amorphous InGaZnO4, O atom (bonded to 1 In, 1 Ga and 1 Zn; 2.70 Å from the defect) at an O vacancy holding one H (charge +1; as H on metal; the missing O was bonded to 2 Ga and 1 Zn; nearest metals Zn at 2.2 Å, Ga at 2.2 Å, Ga at 2.4 Å, Zn at 2.8 Å and Ga at 3.2 Å) by DFT (r2SCAN) (remark: such values missed their lab check; a learned potential made the glass) => quadrupole coupling C_Q of ¹⁷O 4.41 MHz, field-gradient asymmetry η 0.25